{"compound": "AlNi", "space_group": "Pm-3m", "system": "isotropic in-plane tensile strain, (111) orientation, out-of-plane lattice spacing optimized", "method": "r²SCAN", "remark": "past the first instability in r2SCAN", "length of the most stretched Ni–Al bond at 10% biaxial strain [angstrom]": 2.691, "length of the most stretched Ni–Al bond at 12% biaxial strain [angstrom]": 2.734, "length of the most stretched Ni–Al bond at 14% biaxial strain [angstrom]": 2.778, "length of the most stretched Ni–Al bond at 16% biaxial strain [angstrom]": 2.822, "length of the most stretched Ni–Al bond at 18% biaxial strain [angstrom]": 2.867, "length of the most stretched Ni–Al bond at 20% biaxial strain [angstrom]": 2.911}
{"compound": "gaseous C2F5Br", "system": "name: bromopentafluoroethane", "method": "ωB97X-D3(BJ)", "bond distance d(C–F) [angstrom]": 1.334, "r(C-C) [angstrom]": 1.554, "bond distance d(C–Br) [angstrom]": 1.919}
{"compound": "gas-phase reaction RuCpMe(CO)2 → RuMe(CO)2 + Cp", "method": "a collision-limit estimate on ωB97M(2)//PBE0-D3(BJ)", "remark": "not checked against measurements; far from the other functionals", "upper bound on log10(k∞/s⁻¹) at 200 °C": -30.0, "upper bound on log10(k∞/s⁻¹) at 300 °C": -21.0, "upper bound on log10(k∞/s⁻¹) at 400 °C": -14.8}
{"compound": "single Mo adatom on Ta(110) with Ti in a quarter of its top layer", "method": "transition-state theory on RPBE with PBEsol's prefactor", "remark": "not checked against measurements; the added element's arrangement is assumed", "per-path rate constant for hopping in the lowest-barrier direction at 25 °C [s⁻¹]": 14, "per-path rate constant for hopping in the lowest-barrier direction at 100 °C [s⁻¹]": 2400, "per-path rate constant for hopping in the lowest-barrier direction at 250 °C [s⁻¹]": 910000, "per-path rate constant for hopping in the lowest-barrier direction at 400 °C [s⁻¹]": 2.4e+07}
{"compound": "free-standing (111) slab of polar orthorhombic (Pca21) ZrO2 with 4 cation layers", "system": "polar c axis, 1 O²⁻ moved from the negative face to the positive face per 1×2 surface supercell of 92 Å²", "method": "r²SCAN+rVV10", "remark": "not checked against measurements", "specific surface energy (mean of both faces) [J/m^2]": 1.5, "ΔE vs. bulk monoclinic (P21/c) [meV per cation]": 576.2, "total energy of the corresponding bulk phase relative to the bulk m-phase (P21/c) [meV per cation]": 34.8, "reaction energy ΔE_r for placing charges on the bare slab's two surfaces (per pair, exothermic if negative) [eV]": -0.455, "vacuum level (VL) offset of the +P face with respect to the −P face [eV]": 0.23, "change in ionization potential relative to the bare film (from the bulk VBM, averaged over both surfaces) [eV]": -0.18}
{"compound": "hydrolysis of the Ge–Si bond in the SiGe cluster model GeHF2-SiH3 by H2O in aqueous solution", "system": "associative mechanism, in pure water, 3 extra water molecules treated explicitly", "method": "ωB97M-V/SMD//B3LYP-D4", "remark": "this method missed its lab check; ωB97M-V's barriers for Ge and SiGe are far above those from measured etch rates", "gas-phase electronic contribution to ΔG‡ at 25 °C [kJ/mol]": 141.0, "ΔΔG‡_solv (continuum model, 25 °C) [kJ/mol]": -11.3, "zero-point energy contribution to the Gibbs free energy of activation at 25 °C [kJ/mol]": -5.0, "thermal enthalpy contribution to the Gibbs free energy of activation at 25 °C [kJ/mol]": 0.0, "entropic contribution (−TΔS‡) to the Gibbs free energy of activation at 25 °C [kJ/mol]": 41.0}
{"compound": "TiO2(101) (anatase, clean surface)", "system": "O atom (bonded to C, and to Ti of the surface) of intact adsorbed HCOOH, coverage = 0.86/nm2", "method": "PBEsol ΔSCF on r²SCAN+rVV10 geometries", "O 1s binding energy (referenced to the vacuum level of the adsorbate-free surface, calibrated to one measured line) [eV]": 538.26, "O 1s core-level shift with respect to the substrate line [eV]": 2.59}
{"compound": "bare NiSi(010), in the setting Pnma, whose b is the shortest axis", "system": "surface Ni atom (bonded to 4 Si, and to 2 C of the adsorbate; 0.2 Å above the adsorbate-free surface's top heavy atom) beside intact adsorbed aniline, coverage 0.89 per nm²", "method": "r²SCAN ΔSCF on r²SCAN+rVV10 geometries", "remark": "its lab check passed, but had no case like this; the thin slab distorts; the surface is metastable, as it has a lower form", "Ni 2p3/2 core-level shift with respect to the substrate line [eV]": -0.57, "Ni 2p3/2 CLS in the initial-state approximation, relative to the substrate peak [eV]": -0.61, "core-hole screening contribution to the Ni 2p3/2 BE shift relative to the substrate signal [eV]": 0.04}
{"compound": "GeSi3", "space_group": "P-4m2", "system": "Cu at the Ge position, atomically ordered alloy", "method": "HSE", "remark": "this method missed its lab check on levels", "E_ZPL (electron capture, initial charge 0) [eV]": 0.52, "reorganization energy for electron capture by the q = 0 defect [eV]": 0.14, "average phonon energy for electron capture in charge state 0 [meV]": 29, "S (Huang–Rhys, lower bound) for e⁻ capture at q = 0": 4.8, "classical nonradiative multiphonon (NMP) barrier for electron capture in charge state 0 [eV]": 0.26, "photoluminescence peak energy for radiative recombination of a conduction-band electron with the defect in charge state 0 [eV]": 0.38}
{"compound": "gas-phase dissociation SnHEt → SnEt + H", "method": "CCSD(T)//ωB97X-D3(BJ)", "remark": "not checked against measurements", "energy required to break the bond at T = 0 K [eV]": 2.61}
{"compound": "β-Si3N4(0001) surface with OH and NH densities of 6.0 and 6.0 nm⁻², respectively", "system": "reaction Ru(PhEt)(Et-chd) → Ru(PhEt)* + Et-chd (Ru(PhEt)(Et-chd) = (1-ethyl-1,4-cyclohexadiene)(ethylbenzene)ruthenium), 1.50 nm² supercell", "method": "rev-vdW-DF2//r²SCAN+rVV10", "remark": "r2SCAN+rVV10 missed its lab check on barriers; a lower path may exist; from a constrained structure, not a true saddle; the slab has a lower form", "energy barrier with respect to the adsorbed state [eV]": 2.95, "ΔE_TS (vs. separated reactants) [eV]": 2.19}
{"compound": "V_O with added F near the a-Al2O3/a-In3GaZn2O8 interface", "system": "6.7 Å deep in a-In3GaZn2O8, measured from interface 2", "method": "r²SCAN", "remark": "one site in one model; the defect moves or rebonds away from this site; a lower structure may be missing; not checked against measurements", "energy gain on capture of a free F atom (positive if bound), Fermi level at the a-In3GaZn2O8 valence band maximum [eV]": 2.41, "binding energy of F relative to a free F atom (positive if bound), Fermi level at midgap of amorphous In3GaZn2O8 [eV]": 3.00, "detachment energy of fluorine as a free atom when the Fermi level lies at the conduction band edge of amorphous In3GaZn2O8 [eV]": 3.59}
{"compound": "amorphous Al2O3 bearing 7.2 fluorine atoms per square nanometer", "system": "reaction F* + RuO4 → RuO4F* (bound by one of its O in the place of that F), 1.11 nm² surface unit cell, gas-phase pressure of 10 Pa", "method": "transition-state theory on optB88-vdW//r²SCAN+rVV10", "remark": "r2SCAN+rVV10 missed its lab check on sticking probabilities; one patch of a glass that a learned potential made; the product can fall back, so it assumes a further step that takes 1 s; the slab has a lower form", "log10 of the site-normalised net rate (s⁻¹) at 150 °C, parallel reactions not considered": -11.9, "log10 of the site-normalised net rate (s⁻¹) at 250 °C, parallel reactions not considered": -12.1, "log10 of the site-normalised net rate (s⁻¹) at 350 °C, parallel reactions not considered": -12.2, "log10 of the site-normalised net rate (s⁻¹) at 450 °C, parallel reactions not considered": -12.3}
{"compound": "gas-phase dissociative electron attachment e⁻ + Te(iPr) → Te⁻ + iPr", "method": "r²SCAN-D4//ωB97X-D3(BJ)", "remark": "not checked against measurements; a structure keeps a stray imaginary mode", "thermodynamic threshold energy at 0 K [eV]": -0.02}
{"compound": "O3 adsorbed on Cl-precovered Rh(111) with 6.0 Cl atoms per nm²", "system": "surface cell area 1.01 nm²", "method": "optB88-vdW//rev-vdW-DF2", "remark": "the same calculation in rev-vdW-DF2 missed its lab check on clean surfaces; an adsorbed state may be short-lived; it may split as it lands", "E_ads (negative if bound) [eV]": -2.31}
{"compound": "amorphous In-Ga-Zn oxide (In:Ga:Zn = 1:1:2)", "system": "90 O atoms, defect-free, quenched sample 6", "method": "HSE06 on r²SCAN geometries", "remark": "such values missed their lab check; a learned potential made the glass", "¹⁷O C_Q magnitude averaged over all sites [MHz]": 3.68, "magnitude of the ¹⁷O quadrupole coupling constant C_Q averaged over the 35 atoms with 3 metal nearest neighbors [MHz]": 5.26, "magnitude of the ¹⁷O quadrupole coupling constant C_Q averaged over the 54 atoms with 4 metal nearest neighbors [MHz]": 2.67}